NbLiF6 in R-3, ruthenium-on-niobium substitution (Ru_Nb), 1 in 4; DFT-PBE; calculated widest gap near the Fermi level: 2.143 eV; calculated gap between filled and empty levels: 1.493 eV
CrWS2Se2 in P3m1, arsenic-on-sulfur substitution (As_S) (next to 3 Cr), under -2% of biaxial strain in the (0001) plane, 1 in 8; DFT-PBE; calculated widest gap near the Fermi level: 0.240 eV; calculated gap between filled and empty levels: 0.000 eV
Al2Ga3P3As2 in Cm; HSE06@PBE; calculated widest gap near the Fermi level: 1.893 eV; calculated gap between filled and empty levels: 1.893 eV
TiSe2O6 in P21/c, antimony-on-titanium substitution (Sb_Ti), 1 in 4; PBE0; calculated widest gap near the Fermi level: 2.144 eV; calculated gap between filled and empty levels: 1.723 eV; net spin moment of the cell: 1 μB; largest spin moment on one atom: 0.163 μB
Zn4SnSiO8 in F-43m; DFT-PBE; calculated widest gap near the Fermi level: 1.251 eV; calculated gap between filled and empty levels: 1.251 eV
GeC in P3m1, neutral germanium vacancy (V_Ge) (site 4 of 5), 30-atom cell; DFT-HSE06 (remark: doubtful); calculated widest gap near the Fermi level: 0.717 eV; net spin moment of the cell: 2 μB
ScAlO3 in R32; WC; calculated widest gap near the Fermi level: 4.288 eV; calculated gap between filled and empty levels: 4.288 eV
K2AlF5 in P4/mmm; HSE06@PBE; calculated widest gap near the Fermi level: 8.722 eV; calculated gap between filled and empty levels: 8.722 eV
Sr2H3I in P-3m1, Se substituting for I, 1 in 4; RPBE (remark: doubtful: the moment doesn't fit the electron count, so bands are partly filled on this k-mesh); calculated widest gap near the Fermi level: 2.324 eV; calculated gap between filled and empty levels: 0.000 eV
Mg3CaH8 in Immm, gallium-on-magnesium substitution (Ga_Mg) (site 1 of 2), 1 in 6; DFT-HSE06 (remark: doubtful); calculated widest gap near the Fermi level: 2.812 eV; net spin moment of the cell: 0.250 μB; largest spin moment on one atom: 0.033 μB
In2SeS in R3m; HSE06@PBE; calculated widest gap near the Fermi level: 1.070 eV; calculated gap between filled and empty levels: 1.070 eV
Zn2CdBeS4 in P3m1, neutral cadmium vacancy (V_Cd), 32-atom cell; AM05+U; calculated widest gap near the Fermi level: 2.283 eV; calculated gap between filled and empty levels: 0.000 eV